Computed values

We ran PET-OMAD-S (machine-learned potential) on cubic CsKSiF6 (F-43m) (+1.5% [110] uniaxial strain) and found that its strain energy E_s is 0.161 meV/atom and its stress along the uniaxial loading direction (positive for tension) is 0.196 GPa.